| compound | space group | case | method | remark | result |
|---|---|---|---|---|---|
| SnMo3Se2Te6 | P3m1 | - | LDA | doubtful: it includes the strain energy of another functional's geometry | formation energy -0.2 eV per atom |
| GaVF3 | #221 | (001) biaxial strain, ε = +1% | PBEsol+DMFT | - | calculated band gap 2.7 eV |
| AuP3O8 | C2/m | - | r²SCAN | - | mean electron effective mass 0.62 electron masses |
| Ca2NCl | R-3m | - | vdW-DF2 | doubtful | hole mass (harmonic mean over directions) 2.574 m_e |